Computed values

* Ti10Ga6N (titanium gallium nitride) (P-31m), substitutional Sn on the Ti site (site 1 of 3), sublattice concentration 1/20: SG4 electronic density of states near the Fermi level (within about 0.4 eV) 0.906 states/eV per atom
* Ba2SrMg3O6 (barium strontium magnesium oxide) (C2): mBEEF formation energy from the elements -2.9 eV per atom
* SrAg2GaSn (Imm2), (010) surface, 4.5 Å film: r2SCAN workfunction 3.6 eV
* Mn-Fe-Al compound MnFeAl2 (Cmcm), (1 1 0) surface, 8.1 Å thick: PBEsol average nearest-neighbor distance 2.469 Å, geometric slab thickness excluding atomic radii 6.592 Å, shortest nearest-neighbor distance 2.400 Å
* VTe2H (R3m), sheet, 1 layer: TASK hole effective mass (harmonic mean over directions) 0.348 m0
* wurtzite cadmium sulfide (P63mc), substitutional Mo on the Cd site, sublattice concentration 1/18: r2SCAN+rVV10 (remark: doubtful) total spin moment per cell 0.250 Bohr magnetons, largest local spin magnetic moment μ_spin 0.187 Bohr magnetons
* ZrTi6Sn4 (R-3m): revTPSS electronic density of states near the Fermi level (within about 0.4 eV) 1.055 states/eV per atom
* TiRuSi (titanium ruthenium silicide) (Pnma), (1 0 0) surface, 12.1 Å thick: LDA workfunction 4.8 eV
* Ta-Cu compound Ta3Cu2 (I4/mmm): LDA electronic density of states near the Fermi level (within about 0.4 eV) 0.563 states/eV per atom
* Y2CoS (yttrium cobalt sulfide) (P21/m): PBEsol electronic density of states near the Fermi level (within about 0.4 eV) 0.693 states/eV per atom, spin polarization P close to the Fermi level -15.10 %, largest local spin magnetic moment μ_spin 0.716 Bohr magnetons
* Mo-Ni compound Mo7Ni (Im-3m), neutral Ni monovacancy, 32-atom supercell, Mo-rich conditions: PBEsol formation enthalpy 3.1 eV
* AgAu3Sn (C2/c): r2SCAN electronic density of states near the Fermi level (within about 0.2 eV) 0.259 states/eV per atom